GaAlN2 (P3m1), +2.25% biaxial strain in the (0001) plane by GGA-PBE (remark: without LO-TO splitting) → maximum zone-center phonon frequency (no LO-TO splitting) 669 cm-1
ZrNbP (Pnma) by GGA-PBEsol → DOS near EF (about ±0.4 eV) 0.431 states/eV per atom
Al3SbAs2 (P3m1, no. 156) by LDA → electron effective mass 0.08 m_e
cesium dichloroiodide (R-3m, no. 166), shear strain of +1.5% between the [0001] and [1-100] directions by PBE+D3 → lowest Γ-point phonon frequency excluding acoustic modes (imaginary reported as negative) 49.80 cm-1